Sc3Al2InN6 (Cm)
functional: SevenNet-0 (machine-learned potential)
S-wave velocity of the polycrystalline material: 4.709 km s⁻¹
elastic Debye temperature θD: 707.6 K

ScAl2InN4 (Cm)
functional: PET-OMat-S (machine-learned potential)
S-wave velocity of the polycrystalline material: 4.037 km s⁻¹
elastic Debye temperature θD: 610.1 K

orthorhombic CsRbAs2O4 (Pmc21)
functional: MACE-MPA-0+D3(BJ) (machine-learned potential)
S-wave velocity of the polycrystalline material: 1.390 km s⁻¹
elastic Debye temperature θD: 167.4 K

rhombohedral ordered CoSi0.25Ge0.75 (R3)
functional: SevenNet-l3i5+D3(BJ) (machine-learned potential)
S-wave velocity of the polycrystalline material: 2.827 km s⁻¹
elastic Debye temperature θD: 417.0 K

monoclinic Lu2TaNbO8 (P2)
functional: MACE-MPA-0 (machine-learned potential)
S-wave velocity of the polycrystalline material: 2.527 km s⁻¹
elastic Debye temperature θD: 361.0 K

Ti2TaPd3SiGe2 (Pm)
functional: SevenNet-0 (machine-learned potential)
S-wave velocity of the polycrystalline material: 1.810 km s⁻¹
elastic Debye temperature θD: 243.7 K

orthorhombic Hf2SnGeO8 (Immm)
functional: MACE-MPA-0 (machine-learned potential)
S-wave velocity of the polycrystalline material: 3.455 km s⁻¹
elastic Debye temperature θD: 501.6 K

InGaTe5 (I-4)
functional: PET-MAD-S 1.6 (machine-learned potential)
S-wave velocity of the polycrystalline material: 1.585 km s⁻¹
elastic Debye temperature θD: 160.0 K